Calculated properties

Nb5W4Co in #123 was studied in r2SCAN (remark: not the ground state; doubtful), where its bulk modulus equals 235 GPa.
Within r²SCAN+rVV10, InBi3STe5 in #8 is found to have a bulk modulus of 24 GPa.
Within r2SCAN, Ti5In3 in Cmmm (on the lattice of Ti5Mg3) is found to have a bulk modulus of 110 GPa.
Within PET-OMat-S (machine-learned potential), Fe4Pd4Ni5 in I4/m is found to have a bulk modulus of 169 GPa.
Sc2LiCu2 in I4/mmm was studied in r2SCAN, where its bulk modulus equals 55 GPa.
Within SevenNet-0 (machine-learned potential), La2Ir4GaSi3 in P-4m2 is found to have a bulk modulus of 150 GPa.
RhCo3Ni2Ga6 in #139 (on the lattice of RhCo3Ni2Al6) was studied in MACE-MPA-0 (machine-learned potential), where its bulk modulus equals 202 GPa.
Ta2CrRu in #123 was studied in r2SCAN, where its bulk modulus equals 257 GPa.
B2 CaHg was studied in SevenNet-0 (machine-learned potential), where its bulk modulus equals 37 GPa.
Within MACE-MPA-0 (machine-learned potential), Ba2Cd2As2O in #139 is found to have a bulk modulus of 46 GPa.
C6H8Cl4Hg2N2 in #2 was studied in PET-MAD-S 1.6+D3(BJ) (machine-learned potential), where its bulk modulus equals 13 GPa.
Within MACE-MPA-0 (machine-learned potential), Co3Pd2Fe3 in #156 is found to have a bulk modulus of 155 GPa.
Li8ZrSnO8 in #38 was studied in MACE-MPA-0 (machine-learned potential), where its bulk modulus equals 77 GPa.
Within PET-OMat-S (machine-learned potential), Fe3Pt4In in Pmmm is found to have a bulk modulus of 133 GPa.
Within AM05, Y2ScInN in #123 is found to have a bulk modulus of 98 GPa.
ZrRuCoAl in F-43m (on the lattice of ZrRuCoGa) was studied in PET-OMat-S (machine-learned potential), where its bulk modulus equals 175 GPa.